DFT results

aqueous cleavage of the Si-O bond of Si(OH)2F-OSiH3 (a cluster model of SiO2) by water (helped by NH4⁺), 3 further explicit waters, etchant at 1 mol/L, associative path by r2SCAN-D4/SMD//B3LYP-D4 (remark: this method missed its lab check) => Gibbs energy of the reactant complex relative to the separated reactants (25 °C) 8.6 kJ/mol, Gibbs energy of the first transition state relative to the separated reactants (Si-O forms, 25 °C) 46.7 kJ/mol, Gibbs energy of the first intermediate relative to the separated reactants (adduct, 25 °C) 35.3 kJ/mol, Gibbs energy of the second intermediate relative to the separated reactants (adduct, 25 °C) 45.9 kJ/mol, Gibbs energy of the third intermediate relative to the separated reactants (adduct, 25 °C) 47.3 kJ/mol, Gibbs energy of the fourth transition state relative to the separated reactants (Si-O breaks, 25 °C) 54.6 kJ/mol
aqueous Si–N bond cleavage in SiH(OH)2-NHSiH3 (Si3N4 cluster model) by H2O with the assistance of H3PO4, 3 further explicit waters, etchant at 1 mol/L, associative path by ωB97M-V/SMD//B3LYP-D4 (remark: this method missed its lab check) => Gibbs energy of the reactant complex relative to the separated reactants (25 °C) 17.9 kJ/mol, Gibbs energy of the first transition state relative to the separated reactants (Si-O forms, 25 °C) 46.2 kJ/mol, Gibbs energy of the first intermediate relative to the separated reactants (adduct, 25 °C) 25.6 kJ/mol, Gibbs energy of the second intermediate relative to the separated reactants (adduct, 25 °C) 15.3 kJ/mol, Gibbs energy of the third transition state relative to the separated reactants (Si-N breaks, 25 °C) 17.1 kJ/mol, Gibbs energy of the product complex relative to the separated reactants (25 °C) -30.5 kJ/mol
Si-O bond cleavage in Si(OH)3-OH by HF in aqueous solution, 2 further explicit waters, etchant at 1 mol/L, associative path by DLPNO-CCSD(T)/CBS//B3LYP-D4 plus ωB97M-V/SMD solvation (remark: this method missed its lab check) => Gibbs energy of the reactant complex relative to the separated reactants (25 °C) 27.0 kJ/mol, Gibbs energy of the first transition state relative to the separated reactants (Si-F forms and 2 H transfers, 25 °C) 75.4 kJ/mol, Gibbs energy of the first intermediate relative to the separated reactants (adduct, 25 °C) 61.9 kJ/mol, Gibbs energy of the second intermediate relative to the separated reactants (adduct, 25 °C) 25.5 kJ/mol, Gibbs energy of the third transition state relative to the separated reactants (Si-O breaks, 25 °C) 26.0 kJ/mol, Gibbs energy of the product complex relative to the separated reactants (25 °C) -5.6 kJ/mol
aqueous acid attack by H3O⁺ on cluster-modeled SiO2 (Si(OH)2F-OSiH3) with hydrolytic Si-O bond rupture, 1 further explicit water, etchant at 1 mol/L, associative path by ωB97M-V/C-PCM//B3LYP-D4 (remark: this method missed its lab check; with so few waters the separated reactants lie too high, so the etchant seems too reactive) => Gibbs energy of the reactant complex relative to the separated reactants (25 °C) 23.8 kJ/mol, Gibbs energy of the intermediate relative to the separated reactants (adduct, 25 °C) 68.7 kJ/mol, Gibbs energy of the product complex relative to the separated reactants (25 °C) 49.8 kJ/mol
the aqueous oxidation of the Ge-H bond of GeH(GeH3)F-H (a cluster model of germanium) by H2O2, 3 further explicit waters, etchant at 1 mol/L, multistep oxidation by LC-ωPBE-D3(BJ)/SMD//B3LYP-D4 (remark: this method missed its lab check) => Gibbs energy of the reactant complex relative to the separated reactants (25 °C) 28.3 kJ/mol, Gibbs energy of the intermediate relative to the separated reactants (adduct, 25 °C) 70.7 kJ/mol, Gibbs energy of the second transition state relative to the separated reactants (H-O forms, Ge-H breaks and O-O breaks, 25 °C) 163.8 kJ/mol, Gibbs energy of the product complex relative to the separated reactants (25 °C) -358.2 kJ/mol
silicon nitride wet-etch step in which two HF molecules cleave the Si-N bond of the model cluster Si(NH2)2(OH)-NHSiH3 in water, 3 further explicit waters, etchant at 1 mol/L, its parts already together, associative path by ωB97M-V/SMD//B3LYP-D4 (remark: this method missed its lab check) => Gibbs energy of the reactant complex relative to the separated reactants (25 °C) -13.0 kJ/mol, Gibbs energy of the first transition state relative to the separated reactants (Si-F forms, 25 °C) 4.6 kJ/mol, Gibbs energy of the first intermediate relative to the separated reactants (adduct, 25 °C) -44.6 kJ/mol, Gibbs energy of the second transition state relative to the separated reactants (3 H transfers, 25 °C) -31.9 kJ/mol, Gibbs energy of the second intermediate relative to the separated reactants (adduct, 25 °C) -70.7 kJ/mol, Gibbs energy of the third transition state relative to the separated reactants (Si-F forms, 25 °C) -49.6 kJ/mol
the aqueous cleavage of the Si-O bond of Si(OH)F2-OSiH3 (a cluster model of SiO2) by F⁻, 1 further explicit water, etchant at 1 mol/L, associative path by ωB97M-V/C-PCM//B3LYP-D4 (remark: this method missed its lab check; with so few waters the separated reactants lie too high, so the etchant seems too reactive) => Gibbs energy of the reactant complex relative to the separated reactants (25 °C) -26.8 kJ/mol, Gibbs energy of the first transition state relative to the separated reactants (Si-F forms, 25 °C) -8.4 kJ/mol, Gibbs energy of the intermediate relative to the separated reactants (adduct, 25 °C) -55.4 kJ/mol, Gibbs energy of the second transition state relative to the separated reactants (Si-O breaks and H transfer, 25 °C) 24.0 kJ/mol, Gibbs energy of the product complex relative to the separated reactants (25 °C) -47.8 kJ/mol
aqueous cleavage of the Si-O bond of Si(C3H7)(OH)2-OSiH3 (a cluster model of a low-k film or a silane's monolayer) by HF with H3O⁺, 3 further explicit waters, etchant at 1 mol/L, its parts already together, associative path by r2SCAN-D4/SMD//B3LYP-D4 (remark: this method missed its lab check) => Gibbs energy of the reactant complex relative to the separated reactants (25 °C) 20.6 kJ/mol, Gibbs energy of the first transition state relative to the separated reactants (Si-F forms and 3 H transfers, 25 °C) 66.6 kJ/mol, Gibbs energy of the first intermediate relative to the separated reactants (adduct, 25 °C) 31.3 kJ/mol, Gibbs energy of the second transition state relative to the separated reactants (2 H transfers, 25 °C) 51.5 kJ/mol, Gibbs energy of the second intermediate relative to the separated reactants (adduct, 25 °C) 55.3 kJ/mol, Gibbs energy of the product complex relative to the separated reactants (25 °C) 5.4 kJ/mol
Si–N bond cleavage in SiH3-NHSiH3 (a cluster model of H-rich nitride or polysilazane) by HF2⁻ in aqueous solution, 3 further explicit waters, etchant at 1 mol/L, associative path by r2SCAN-D4/SMD//B3LYP-D4 (remark: this method missed its lab check) => Gibbs energy of the reactant complex relative to the separated reactants (25 °C) 21.5 kJ/mol, Gibbs energy of the first transition state relative to the separated reactants (Si-F forms and H transfer, 25 °C) 38.8 kJ/mol, Gibbs energy of the intermediate relative to the separated reactants (adduct, 25 °C) -9.7 kJ/mol, Gibbs energy of the product complex relative to the separated reactants (25 °C) -25.6 kJ/mol
NH3 attack on a Si(OH)2F-OSi(OH)3 cluster representing SiO2 with Si–O bond rupture in aqueous medium, 3 further explicit waters, etchant at 1 mol/L, associative path by PBE0-D3(BJ)/SMD//B3LYP-D4 (remark: this method missed its lab check) => Gibbs energy of the reactant complex relative to the separated reactants (25 °C) -5.6 kJ/mol, Gibbs energy of the first transition state relative to the separated reactants (Si-N forms, 25 °C) 33.5 kJ/mol, Gibbs energy of the first intermediate relative to the separated reactants (adduct, 25 °C) 12.4 kJ/mol, Gibbs energy of the second transition state relative to the separated reactants (Si-O forms, 25 °C) 59.9 kJ/mol, Gibbs energy of the second intermediate relative to the separated reactants (adduct, 25 °C) 50.8 kJ/mol, Gibbs energy of the third transition state relative to the separated reactants (3 H transfers, 25 °C) 81.8 kJ/mol
oxidation of the Si–H bond in SiHF2-H by HO2⁻ in water, 3 further explicit waters, etchant at 1 mol/L, multistep oxidation by r2SCAN-D4/SMD//B3LYP-D4 (remark: this method missed its lab check) => Gibbs energy of the reactant complex relative to the separated reactants (25 °C) 19.4 kJ/mol, Gibbs energy of the first intermediate relative to the separated reactants (adduct, 25 °C) -53.1 kJ/mol, Gibbs energy of the second intermediate relative to the separated reactants (adduct, 25 °C) 2.0 kJ/mol, Gibbs energy of the third transition state relative to the separated reactants (Si-O forms and Si-O breaks, 25 °C) 24.9 kJ/mol, Gibbs energy of the third intermediate relative to the separated reactants (adduct, 25 °C) -0.5 kJ/mol, Gibbs energy of the fourth transition state relative to the separated reactants (4 H transfers, 25 °C) 3.4 kJ/mol
the aqueous cleavage of the Si-O bond of Si(CH3)(OH)2-OSi(OH)3 (a cluster model of a low-k organosilicate) by water, 3 further explicit waters, in pure water, associative path by PBE0-D3(BJ)/SMD//B3LYP-D4 (remark: this method missed its lab check) => Gibbs energy of the reactant complex relative to the separated reactants (25 °C) -2.3 kJ/mol, Gibbs energy of the intermediate relative to the separated reactants (adduct, 25 °C) 96.3 kJ/mol, Gibbs energy of the product complex relative to the separated reactants (25 °C) 15.6 kJ/mol